* orthorhombic K2SrCl4 [Pbam, orthorhombic]: r2SCAN+rVV10 m_e*[001] 0.45 m_0, conduction-band effective mass along a 0.49 m_0, electron effective mass along the b axis 0.52 m_0
* Li4Ho3YS8 [R-3m]: DFT-r2SCAN conduction-band effective mass parallel to the ab plane 0.47 m_0, m_e*[001] 0.59 m_0
* monoclinic Rb2LiDyCl6 [P2_1/c, monoclinic]: r2SCAN+rVV10 effective electron mass at 3° to the ab-plane normal 1.5 m_0, electron effective mass along the b axis 2.2 m_0, effective electron mass at 3° to the a direction 2.5 m_0
* Mn2Cm3Sb3O14 [R-3m]: r2SCAN+U conduction-band effective mass parallel to the ab plane 0.35 m_0, m_e*[001] 0.38 m_0
* monoclinic Ca5MnP4 [Cm, monoclinic]: DFT-r2SCAN electron effective mass along the b axis 0.84 m_0, effective mass of electrons at an angle of 11° to [101] 2.9 m_0, effective mass of electrons at an angle of 32° to [10−1] 7.7 m_0
* tetragonal TlAgAu2F8 [I-4, tetragonal]: DFT-r2SCAN conduction-band effective mass parallel to the ab plane 2.2 m_0
* orthorhombic Fr2Al2As2O7 [Imm2, orthorhombic]: DFT-r2SCAN conduction-band effective mass along a 0.51 m_0, electron effective mass along the b axis 1.3 m_0, m_e*[001] 1.4 m_0
* LiSrB3S6 [Cc]: DFT-r2SCAN electron effective mass along the b axis 2.7 m_0, m_n* at 8° to the bc-plane normal 4.3 m_0, conduction-band effective mass at 8° from the c axis 7.5 m_0
* Cs2MnZrS4 [Fddd]: r2SCAN+rVV10 conduction-band effective mass along a 1.0 m_0, m_e*[001] 16 m_0
* monoclinic ordered Rb0.5K1.5InBr3 [C2/m, monoclinic]: r2SCAN+rVV10 electron effective mass along the b axis 0.40 m_0, effective electron mass at 23° to the ab-plane normal 0.65 m_0, [10−1]-direction electron mass 1.3 m_0
* orthorhombic SbO2F [Pnna, orthorhombic]: DFT-r2SCAN conduction-band effective mass along a 0.43 m_0, m_e*[001] 0.46 m_0, electron effective mass along the b axis 0.57 m_0
* rhombohedral RbPd2Se3 [R-3m, rhombohedral]: r2SCAN+rVV10 conduction-band effective mass parallel to the ab plane 0.28 m_0, m_e*[001] 0.62 m_0